Computed values

yttrium nitride (Y5N) in R-3m was studied in PET-OMAD-S (machine-learned potential), where its elastic tensor component C44 equals 19.33 GPa, its Poisson's ratio (Voigt–Reuss–Hill average) equals 0.254, its speed of sound (longitudinal, polycrystalline) equals 4.197 km s⁻¹, its shear sound speed (polycrystalline) equals 2.409 km s⁻¹ and its Debye temperature (elastic) equals 271.0 K.
Mg2La3Sn in Cmmm was studied in DFT-PBEsol, where its mean atomic volume equals 29.5 A^3/atom.